Task: estimate the r²SCAN+rVV10 result for monoclinic Co5 La12 Ni1 (C2/m).
Answer: mean atomic volume 30.0 Å³ per atom

Q: What does r2SCAN meta-GGA give for monoclinic Ir2 La3 Sn4 (C2/m)?
A: The incompressibility is 78 GPa.

Task: estimate the r²SCAN shifted to the HSE06 gap result for cubic Cs2 F6 Rh1 Tl1 (Fm-3m).
Answer: static index of refraction (electronic only) 1.70, electronic part of the relative permittivity (ε<sub>el</sub>) 2.88, 589 nm refractive index 1.73, reciprocal dispersive power 35, photon energy at which the direct absorption coefficient reaches 1 μm⁻¹ 4.42 eV and calculated excess of the optical onset over the energy gap 0.08 eV

Task: estimate the r2SCAN meta-GGA result for tetragonal Ba1 Ga2 Ir1 Rh1 (I-4m2).
Answer: shear modulus μ 41.7 GPa, Young's modulus 102 GPa, Poisson coefficient 0.23, mass per unit volume 9.19 g/cc, K 54.3 GPa and universal anisotropy index A^U 0.94